Q: What does DFT (r2SCAN) give for dicalcium pyrophosphate (Ca₂P₂O₇) [C2/m]?
A: The mean electronic relative permittivity is 2.638 and the long-wavelength refractive index (mean over directions) is 1.624.
In experiments on Ca2P2O7 (phase not stated), the refractive index is 1.585 (at 589 nm).